Simulation summary

DD-r2SCANH gives PbBe₄SSe₄ in I4̄m2 a calculated band-gap energy of 1.3 eV. HSE06 predicts that RbAlPH in P6₃mc (+3% biaxial strain parallel to (0001)) has a calculated direct gap Eg,dir of 3.273 eV, a strain energy per atom of 13.06 meV per atom and a mean in-plane normal stress in the tension-positive convention of 3.080 GPa. MS-PBEl predicts that ordered Sn₀.₅Ge₂.₅C in R3m has a N(E) within ~0.2 eV of EF of 0.067 states/eV per atom. r²SCAN gives YSc₂GaC in P4/mmm a cell volume per atom of 20 Å3/atom. PET-MAD-S 1.6 (machine-learned potential) predicts that PdCd₃ in Fmmm has a cell volume per atom of 19 Å3/atom. HSE06 predicts that MgLaMn2Al in I-4m2 (remark: doubtful: it relaxed to a cell whose proportions differ from the given one's by over 8%; without LO-TO splitting) has a highest optical phonon frequency at Γ of 254 1/cm. PBEsol gives Ca₂NiIn in P4/mmm a N(E) within ~0.4 eV of EF of 0.652 states/eV per atom and a maximum phonon frequency at Γ (simulation cell) of 211.3 1/cm. r²SCAN predicts that HgZn5S3Se3 in P3m1 has an E_form of -0.8 eV per atom. PBEsol predicts that TaMoCo₂ in Cmmm has a speed of sound (shear waves, polycrystal) of 2.581 km s⁻¹ and a Debye temperature from elastic constants of 367.3 K. PBEsol predicts that RuRh₃Ga₄ in P4/mmm (remark: without LO-TO splitting) has a highest optical phonon frequency at Γ of 247 1/cm. PBEsol gives ZnSiPAs in Cc a me* of 0.34 m0. PET-OMat-S (machine-learned potential) predicts that TaWMo₂C₄ in P3m1 has a Voigt–Reuss–Hill shear modulus of 214.2 GPa, a Young's modulus (Voigt–Reuss–Hill average) of 530.0 GPa, an elastic stiffness constant C11 of 599.4 GPa, an elastic stiffness constant C12 of 185.5 GPa, an elastic stiffness constant C13 of 174.3 GPa and an elastic stiffness constant C33 of 778.1 GPa. PET-OMat-S (machine-learned potential) gives α-quartz SiO₂ in P3₁21 an average lattice thermal conductivity at room temperature of 5.531 W m-1 K-1, a κL (⊥ c, 300 K) of 4.331 W m-1 K-1, a lattice thermal conductivity in the c direction at room temperature of 7.930 W m-1 K-1 and a mean phonon thermal conductivity κph at room temperature, excluding phonon-isotope scattering of 5.543 W m-1 K-1. In experiments on SiO2 (P3121), the thermal conductivity is 7.69 W/(m K) (alpha-quartz, polycrystal, 298 K), the thermal conductivity is 7.44 W/(m K) (quartz, single crystal, in the basal plane, 255.4 K) and the thermal conductivity is 10 W/(m K) (quartz, single crystal, along c, 300 K). SG4 gives Nb7MoC4 in P3m1 an E_form of -0.5 eV per atom. r²SCAN gives TiCuAl in P4/nmm a phonon-induced electrical resistivity parallel to the basal plane at room temperature of 32.83 micro-ohm cm, a c-axis electron-phonon resistivity at room temperature of 40.19 micro-ohm cm, an electron-phonon coupling strength λ of 0.574 and an electronic MFP λe (T = 300 K) of 6.566 nm. HSE06+D3(BJ) gives GaIBr in C2/m an E_form of -0.9 eV per atom.